First-principles data

Calculations on ordered LaP0.2Sb0.8 (I4/mmm) with PET-MAD-S 1.6 (machine-learned potential) yield a volume of 33.6 Å³ per atom.

With DFT (LDA), we obtain for CoZrSi (001) (Pnma) (17.6 Å film) a work function of 3.68 eV.

With HISS, we obtain for a neutral Y vacancy in MgY2HfO6 (P21/c) (40-atom cell) a calculated widest gap near the Fermi level of 4.269 eV, a calculated gap between filled and empty levels of 2.256 eV, a net spin moment of the cell of 3 μB and a largest spin moment on one atom of 0.826 μB.

With r2SCAN+SOC, we obtain for GaInYN3 (100) (P2_1) (10.6 Å film) an ionization potential of 5.86 eV.

Calculations on PdBaO3 (C2/m) with DFT (PBEsol) (remark: doubtful) yield a mean electron mass of 1.06 electron masses.

With TASK, we obtain for AuLiC2 (11-20) (P-6m2) (16.9 Å film) an electron affinity of 4.17 eV.

With DFT (PBEsol), we obtain for InZnN (P4/nmm) a volume of 15.1 Å³ per atom.

With r2SCAN+rVV10, we obtain for a neutral rhodium monovacancy in RhFe2Zr3 (P4/mmm) (24-atom cell, from the pure elements) a defect formation energy of 2.52 eV.